compound	system	functional	remark	result
wurtzite GaN co-doped with Ca (25% of cation sites) and Ge (25% of cation sites)	stress-free, Ga24Ca12Ge12N48 SQS supercell, one configuration, monodomain	LDA	the same calculation in r2SCAN+rVV10 missed its lab check	piezoelectric charge constant d33 8.2 pm/V; piezoelectric charge constant d31 -3.8 pm/V; piezoelectric charge constant d15 -4.2 pm/V; d33,f of a substrate-clamped film along the c axis 4.87 pm/V
NbO(NH2)⁻(g) → NbO(g) + NH2⁻(g)	-	ωB97M-V//ωB97X-D3(BJ)	not checked against measurements; a ground state's spin is unsure	ΔE_diss(0 K) 3.98 eV